Computed values

Q: What does RPBE give for a P monomer on Cu(111) (remark: the same calculation in r2SCAN+rVV10 missed its lab check on barriers)?
A: The hopping diffusion barrier in the easiest direction is 0.076 eV.